Calculated properties

With SG4, we obtain for tetragonal CdSb2 (I4122) (under biaxial strain of +1.5% in the (110) plane) a volume of 31 Å³/atom.
Calculations on tetragonal Ag2Cu2Sn (I4mm) with r²SCAN yield a density of states within about 0.2 eV of the Fermi level of 0.282 states/eV per atom.